Simulation summary

r2SCAN predicts that O on C's site next to a vacancy of C in C (space group Fd-3m) (net spin 1 μB at charge +1 and 2 μB at charge 0) (remark: may be a broken-symmetry spin state; such values missed their lab check) has an emission width at 0 K (electron capture at charge +1) of 0.20 eV and an emission width at 0 K (hole capture at charge 0) of 0.23 eV.
optB88-vdW//rev-vdW-DF2 predicts that HCl adsorbed on Al-terminated RuAl(100) precovered with 5.6 Cl per nm² (1.07 nm² cell) (remark: the same calculation in rev-vdW-DF2 missed its lab check on clean surfaces; an adsorbed state may be short-lived; the search may have missed a lower arrangement of the layer; it binds differently on the clean surface) has a change in adsorption energy from the clean surface (positive if weaker) of -0.48 eV.
PBEsol (partly with r2SCAN force constants) + T-matrix and Boltzmann transport predicts that an O substitutional on Sb in AlSb (charge +1, O relaxed off the site, no free-carrier scattering, 1e20 defects/cm³) (remark: the same calculation in r2SCAN missed its lab check on dopants that give free carriers; the defect's scattering is probably a little low) has a mean phonon-defect scattering rate (0.5 THz) of 0.71 ns⁻¹, a mean phonon-defect scattering rate (1 THz) of 19 ns⁻¹, a mean phonon-defect scattering rate (1.5 THz) of 110 ns⁻¹, a mean phonon-defect scattering rate (2 THz) of 110 ns⁻¹ and a mean phonon-defect scattering rate (3 THz) of 200 ns⁻¹.
G₀W₀@r2SCAN + r2SCAN+rVV10 relaxation energies gives a Co interstitial defect in alpha-As2Se3 (remark: a lower state may be missing; less sure for a partly filled d or f shell; a charge may not be stable; not converged with the cell's size; not checked against measurements) a transition level above valence band (0/-1) of 1.43 eV.
HSE06 predicts that a Ga vacancy near the interface of SiO2 on GaN(1-100) (4.3 Å into the GaN from interface 2, at a site bonded to 4 N) (remark: one site in one model; the defect moves or rebonds away from this site; this method missed its lab check) has an isotropic N-14 hyperfine coupling of the atom with the most spin (charge state +4) of 33.6 MHz.
rev-vdW-DF2 predicts that SiH2CH3 adsorbed on Si-terminated Mo3Si(110) precovered with 8.9 Si per nm² (1.35 nm² cell) (remark: this method missed its lab check on clean surfaces) has a formation energy (against CH4(g), SiH4(g) and H2(g)) of -0.62 eV and a change in adsorption energy from the clean surface (positive if weaker) of 0.46 eV.
r2SCAN predicts that a Si dangling bond (backed by three O) with As in place of the Si near the interface of SiO2 on Si0.5Ge0.5(001) strained to Si (3.2 Å into the amorphous SiO2 from interface 2) (remark: one site in one model; not checked against measurements) has a passivation reaction energy (negative if exothermic) exchanging atoms with grey As and Si (Fermi level at mid-gap of Si0.5Ge0.5) of 1.96 eV.
HSE06 (partly with r2SCAN force constants) + T-matrix and Boltzmann transport predicts that a Pb substitutional on C in 3C-SiC (charge +3, 3 unpaired electrons, no free-carrier scattering, 1e20 defects/cm³) (remark: the same calculation in r2SCAN missed its lab check on dopants that give free carriers; the defect's scattering is probably a little low; leaves out scattering by the defect's spin or reorientation; from a small supercell, whose images affect the defect strongly) has a mean phonon-defect scattering rate (2 THz) of 34 ns⁻¹, a mean phonon-defect scattering rate (3 THz) of 92 ns⁻¹, a mean phonon-defect scattering rate (4 THz) of 28 ns⁻¹, a mean phonon-defect scattering rate (6 THz) of 46 ns⁻¹, a mean phonon-defect scattering rate (8 THz) of 160 ns⁻¹ and a mean phonon-defect scattering rate (12 THz) of 170 ns⁻¹.
DD-r2SCAN + one-dimensional multiphonon theory with HSE06 coupling predicts that Si on Al's site in theta-Al2O3 (space group C2/m) (on the Al site with 4 O neighbours at a mean 1.77 Å, net spin 1 μB at charge 0 and 0 μB at charge -1) (remark: one charge is never the lowest (negative U); a lower electronic state was found; such values missed their lab check badly, and real capture can be far faster) has a direct multiphonon capture cross-section at 300 K (electron capture at charge 0) of 2.2e-14 cm².
r2SCAN predicts that an O atom (bonded to 3 Ga; 3.94 Å from the defect) at an O vacancy (charge +2; the missing O was bonded to 3 Ga; nearest metals Ga at 2.0 Å, Ga at 2.1 Å, Ga at 2.2 Å, In at 3.2 Å and Ga at 3.7 Å) in a-InGaO (In:Ga = 1:2) (remark: not checked against measurements; a learned potential made the glass; includes a lasting rearrangement of the glass; without the cell's charged background, about 0.2 eV higher per unit of positive charge; with the core hole its sign may differ) has an initial-state O 1s binding-energy shift (relative to its element's mean in the defect-free film) of 0.28 eV and an initial-state O 1s binding-energy shift (relative to the same atom without the defect) of 0.29 eV.
HSE06-D3(BJ)//r2SCAN+rVV10 gives the reaction O-Mg(C5H5)* + H2O → O-Mg(OH)* + CpH (co-reactant's ligand exchange; following O-H* + MgCp2 → O-Mg(C5H5)* + CpH; the grafted Mg is bonded to two O and one OH of the surface) on hydroxylated monoclinic-phase HfO2(-111) at 2.3 terminal plus 2.3 bridging OH per nm² (1.31 nm² cell) (remark: r2SCAN+rVV10 missed its lab check on barriers; a higher saddle may lie on the way; the barrier may be largely the molecule's release from another site; the saddle covers only a later part of the step) an activation barrier (from the adsorbed state) of 0.85 eV, a transition-state energy (relative to the separated reactants) of -0.49 eV and an overall barrier (largest rise from any state to a later one, desorption included) of 1.35 eV.
r2SCAN+rVV10 predicts that the reaction Sn-O-H* + SiH(NMe2)3 → Sn-O-SiH(NMe2)2* + HNMe2 (next cycle's ligand exchange; following O-H* + SnCl4 → O-SnCl3* + HCl and then O-SnCl3* + H2O → O-SnCl2(OH)* + HCl and then O-SnCl2(OH)* + H2O → O-SnCl(OH)2* + HCl and then O-SnCl(OH)2* + H2O → O-Sn(OH)3* + HCl; the grafted Sn is bonded to one O and one OH of the surface) on low-cristobalite SiO2(101) carrying 4.9 single (Q³) SiOH groups per 100 Å² (1.63 nm² cell) (remark: the starting surface has a lower form) has a highest occupied level of the slab (after the step, with any gaseous product gone, relative to vacuum) of -5.55 eV, a lowest unoccupied level of the slab (after the step, with any gaseous product gone, relative to vacuum) of -1.53 eV and a change in the cell's outward dipole (after the step, with any gaseous product gone, from the surface before the step) of 0.65 e Å.
transition-state theory on RPBE//r2SCAN+rVV10 gives the etch step (*Ge)2(*GeH)Ge(SH) + HF(g) → (*Ge)2(*GeH)GeF + H2S(g) (HF replacing SH) on Ge(100)-(2×1), with one SH and one H on each dimer, and every SH on the same side of the row (at the Ge that starts bonded to S at 2.27, Ge at 2.45, Ge at 2.46 and Ge at 2.51 Å, whose 2.27 Å bond breaks, 1.28 nm² cell) (remark: r2SCAN+rVV10 missed its lab check on barriers) a log10 of the rate of crossing the barrier in s⁻¹ (from the gas at 1 Torr, per free site, 25 °C) of -14.0, a log10 of the rate of crossing the barrier in s⁻¹ (from the gas at 1 Torr, per free site, 250 °C) of -6.8, a log10 of the rate of crossing the barrier in s⁻¹ (from the gas at 1 Torr, per free site, 600 °C) of -2.8 and a log10 of the rate constant of crossing the barrier in s⁻¹ (from the adsorbed state, 25 °C) of -6.5.
LAK on r2SCAN geometries predicts that an O atom (bonded to 3 In and 1 Zn at 1.94 to 2.29 Å) in amorphous In-Ga-Zn oxide (In:Ga:Zn = 2:3:1) (defect-free, quenched sample 3) (remark: such values missed their lab check; a learned potential made the glass) has a quadrupole coupling C_Q of ¹⁷O of 3.66 MHz.
DD-RSH-CAM gives a Rh substitutional on In in InN (remark: this method missed its lab check) a highest stable charge of 2 e and a lowest stable charge of 0.00 e.
PBEsol ΔSCF on r2SCAN+rVV10 geometries gives a surface Ga atom (bonded to 4 O, and to 2 O of the adsorbate; 1.9 Å below the adsorbate-free surface's top heavy atom) beside the adsorbed product of the step OH* + HCOOH → O2CH* + H2O on hydroxylated β-Ga2O3(010) (5.8 terminal OH/nm², 5.8 bridging OH/nm²) (coverage 0.73 per nm²) (remark: its lab check passed, but had no case like this; its calibration, in a metal, may not carry over; the product may have lower forms) a core-level Ga 2p3/2 binding energy (from the vacuum level of the adsorbate-free surface, calibrated to one measured line) of 1122.40 eV.
PBEsol ΔSCF on HSE06 geometries predicts that a Hf atom (bonded to 5 O at 1.96 to 2.07 Å; 2.3 Å from the defect's centre; 2.1 Å into the amorphous HfO2 from the interface) at an O vacancy with added 2 H (charge +4; at the interface) in a stack of amorphous HfO2 film on amorphous In3GaZn2O8 (remark: atoms' shifts narrowly missed their lab check; one small model of the interface; includes a wider rearrangement of the stack; the passivant doesn't stay bonded at the defect; the frozen core made Hf's shifts 21% too large in test molecules) has a core-level Hf 4f binding-energy shift (relative to the mean line inside the amorphous HfO2 without the defect) of 0.84 eV, an initial-state part of the Hf 4f shift (relative to the mean line inside the amorphous HfO2 without the defect) of 0.81 eV and a final-state (screening) part of the Hf 4f shift (relative to the mean line inside the amorphous HfO2 without the defect) of 0.03 eV.
rev-vdW-DF2 predicts that atomic H adsorbed on Ni-terminated δ-Ni2Si(100) (axes b < a < c) precovered with 5.7 CO per nm² (1.05 nm² cell) has a net Bader charge on the adsorbate of -0.45 e, a work function change on adsorption of -0.01 eV and a highest harmonic wavenumber of the adsorbate of 1443 cm-1.
CCSD(T)//ωB97X-D3(BJ) gives gaseous BMe2(SiMe3) (name: dimethyl(trimethylsilyl)borane) (remark: not checked against measurements; more diffuse functions might bind the anion more; the ion is at best metastable) an adiabatic electron affinity of -0.02 eV and an anion vertical detachment energy of 0.27 eV.
HSE06 predicts that Hg on Sn's site in rutile SnO2 (space group P42/mnm) (net spin 1 μB at charge -1 and 0 μB at charge -2) (remark: from an extrapolated curve; such barriers missed their lab check, and real ones can be far lower) has a classical capture barrier from the configuration-coordinate curves (hole capture at charge -2) of 0.81 eV.
RPBE//rev-vdW-DF2 predicts that CH2CH2I(ads) → C2H4(ads) + I(ads) on the Pt(111) surface has an activation barrier from the adsorbed reactant of 0.06 eV.
r2SCAN + transition-state theory with a kT/h prefactor gives a threefold-coordinated Ge atom bonded to three Si atoms near the interface of strain-relaxed Si0.75Ge0.25(001) with SiO2 (0.5 Å into the Si0.75Ge0.25 from interface 2, total charge 0, reaction: Ge• + H2O → Ge-OH + H) (remark: one path at one site in one model; the released atom ends up bonded, not free; an end point may not be fully relaxed; the products have a lower arrangement; not checked against measurements) a log10 of the zero-point-corrected reverse rate per second (at 125 °C) of 7.1 and a log10 of the zero-point-corrected reverse rate per second (at 400 °C) of 9.7.
optB88-vdW//rev-vdW-DF2 predicts that the reaction 1.085 W(s) + O3(g) → 0.06383 W17O47(s) (remark: not checked against measurements) has an electronic reaction energy of -11.06 eV, a reaction free energy with each gas at 1 bar (200 °C) of -10.06 eV, a reaction free energy with each gas at 1 bar (300 °C) of -9.86 eV and a reaction free energy with each gas at 1 bar (400 °C) of -9.67 eV.
HSE06 (relaxed in HSE06) gives H_i in a-In-Hf-Zn-O (In:Hf:Zn = 3:1:2) (mean over samples, Fermi level at the conduction band minimum, against ½H2) (remark: a learned potential made the glass; the activation energy is too high, to judge by measurements on In-Ga-Zn oxides) a lowest formation energy plus long-range migration barrier (charge +1) of 0.46 eV.